Computed values

Formula, Symmetry, Case, Theory, Remark, Result
Rh(hfac)(CO)2(ads) → Rh(CF3C(O)CC(CF3)O)(CO)2(ads) + H(ads) on Rh(111) bearing 23.5 B atoms per square nanometre, -, "1.57 nm² cell, hfac: hexafluoroacetylacetonate", RPBE//rev-vdW-DF2, "the surface itself rearranges; the layer has a lower arrangement that the search missed; the barrier may be too high, as the path starts above the reactants' lowest state; the layer rearranges into a higher form than its reference, and a lower one may exist; the search may have missed a lower arrangement of the layer; only an estimate, as no saddle converged", activation barrier from the adsorbed reactant 2.14 eV
dissociation of adsorbed Mo(PF3)4 into adsorbed Mo(PF3)3 and PF3 on the Si-terminated Mo5Si3(110) surface, -, -, rev-vdW-DF2, this method missed its lab check; no saddle was found on the path, energy of the proposed path's top above the adsorbed reactant 0.76 eV
yttrium interstitial in amorphous Ta3N5, -, "charge: +3, configurational average over supercells", DD-PBE0 on r²SCAN geometries, not checked against measurements; a learned potential made the glass; a lower path may be missing, barrier to migrate 10 Å from its lowest site 4.58 eV
the reaction (CH3)2NNH2* + O* → CH3N(CH2)NH2* + OH* on Mo(110) precovered with 10.7 O per nm², -, 1.12 nm² cell, rev-vdW-DF2, "this method missed its lab check on clean surfaces' barriers; the layer rearranges into a higher form than its reference, and a lower one may exist; the layer has a lower arrangement that the search missed", activation barrier from the separately adsorbed reactants 2.06 eV
Y2O3 in non-crystalline form, -, "reaction Y-O + NH3 → Y-NH2 + H-O of one molecule with one Y-O bond, at one 2.16 Å bond picked as typical, with the attacked Y bonded to 6 O, and the leaving O to 4 Y at angles of 87°, 100° and 105° to the bond, with the molecule beside it, before it reacts", r²SCAN+rVV10, a learned potential made the glass; other bonds change too, distance from the attacked Y to the leaving O 2.45 Å; distance from the attacked Y to the molecule's N 2.50 Å; distance from the molecule's N to the transferred H 1.07 Å; distance from the leaving O to the transferred H 1.54 Å
"lone Mo adatom on the Sn-alloyed Al(111) surface, with Sn in 25% of top-layer sites", -, -, r²SCAN+rVV10, "this method missed its lab check on metal adatoms; the adatom is metastable, as it's lower once it enters or rearranges the surface; the adatom is partly embedded, or the surface buckles under it; the added element's arrangement is assumed", adsorption energy from the free atom (negative if bound) -4.125 eV
amorphous In-Zn oxide (In:Zn = 2:1), -, "Zn atom (bonded to 4 O; to 5 O without the defect; 3.89 Å from the defect) at interstitial H (charge +1; as a hydroxyl; nearest metals In at 2.6 Å, In at 2.7 Å, In at 2.8 Å, In at 2.9 Å and In at 3.0 Å)", r²SCAN, such values missed their lab check; a learned potential made the glass, quadrupole coupling C_Q of ⁶⁷Zn -20.2 MHz; field-gradient asymmetry η 0.12
S vacancy complexed with NH near the amorphous HfO2/monolayer WS2 interface, -, 1.5 Å from interface 1 in monolayer WS2, r²SCAN+rVV10, one site in one model; one charge is only metastable; the passivant doesn't stay bonded at the defect; includes a wider rearrangement of the stack; the same calculation in HSE06 missed its lab check, transition level above valence band of monolayer WS2 (+2/+1) -0.38 eV
reaction Ir(C2H4)2(Cp)* → Ir(C2H4)2* + (Cp)* on Ir(111) precovered with 1.2 (Cp) per nm², -, cell cross-section 1.61 nm^2, rev-vdW-DF2, DFT didn't follow the whole path, Ir-C distance in the transition state (breaking bond) 3.02 Å; magnitude of the transition state's imaginary frequency (rigid slab) 62 cm-1; net Bader charge on the adsorbate in the transition state -0.07 e; zero-point correction to the forward barrier -0.13 eV
the gas-phase ligand exchange Co(tmeda)Cl2 + Al(CH3)3 → Co(tmeda)(CH3)Cl + Al(CH3)2Cl, -, tmeda: tetramethylethylenediamine, collision-limit rate theory on ωB97M-V//ωB97X-D3(BJ), "not checked against measurements; no saddle was found, and the real rate may be far lower", "log10 of an upper bound on the rate constant in cm³ molecule⁻¹ s⁻¹ (100 °C, high-pressure limit) -13.0; log10 of an upper bound on the rate constant in cm³ molecule⁻¹ s⁻¹ (200 °C, high-pressure limit) -12.0; log10 of an upper bound on the rate constant in cm³ molecule⁻¹ s⁻¹ (300 °C, high-pressure limit) -11.3; log10 of an upper bound on the rate constant in cm³ molecule⁻¹ s⁻¹ (400 °C, high-pressure limit) -10.9"
isolated slab of 6 cation layers cleaved from bulk rutile TiO2 (P42/mnm) along the (110) plane, -, "bare 2×1 supercell of 38 Å² with 2 Nd substituting for Ti and 1 O vacancy, dopants in cation layer 2 from the surface", LDA on r²SCAN+rVV10 geometries, the same calculation in r2SCAN+rVV10 missed its lab check, segregation energy from the film's middle (negative if favorable) -0.150 eV per Nd
amorphous In-Ga-O with In:Ga = 1:2, -, "O atom (bonded to 4 In at 2.18 to 2.31 Å), pristine, quenched model 8", r²SCAN with semicore states, such values missed their lab check; a learned potential made the glass, quadrupole coupling C_Q of ¹⁷O 4.70 MHz
the gas-phase ligand exchange Cu(P(CH3)3)Cp + Al(CH3)3 → Cu(P(CH3)3)(CH3) + Al(CH3)2Cp, -, -, PBE0-D3(BJ)//ωB97X-D3(BJ), not checked against measurements, reaction enthalpy at 298 K 57.7 kJ/mol
α-quartz SiO2, P3221, "Zr on Si's site next to a vacancy of Si, net spin 1 μB at charge +1 and 0 μB at charge 0", HSE, -, transition level above valence band (+1/0) 1.08 eV; transition level below conduction band (+1/0) 6.74 eV
an extra Rh atom in amorphous GeSe2, -, "charge +3, Fermi level at mid-gap, mean over cells' lowest sites", r²SCAN+rVV10 on r²SCAN geometries, not checked against measurements; a learned potential made the glass; the guest binds to a flaw of the glass in some cells; the glass settled further in some cells, solution energy (against bulk Rh) 2.18 eV; solution energy (against a free Rh atom) -3.61 eV
the aqueous cleavage of the Si-Si bond of Si(SiH3)F2-SiH3 (a cluster model of silicon) by OH⁻, -, "2 further explicit waters, etchant at 1 mol/L, associative path", LC-ωPBE-D3(BJ)/SMD//B3LYP-D4, this method missed its lab check, "Gibbs energy of the reactant complex relative to the separated reactants (25 °C) 38.2 kJ/mol; Gibbs energy of the first intermediate relative to the separated reactants (adduct, 25 °C) -64.2 kJ/mol; Gibbs energy of the second transition state relative to the separated reactants (Si-Si breaks, 25 °C) -9.7 kJ/mol; Gibbs energy of the second intermediate relative to the separated reactants (with the bond broken and a new group on the center, 25 °C) -20.6 kJ/mol; Gibbs energy of the third transition state relative to the separated reactants (H transfer, 25 °C) -20.7 kJ/mol; Gibbs energy of the product complex relative to the separated reactants (25 °C) -168.3 kJ/mol"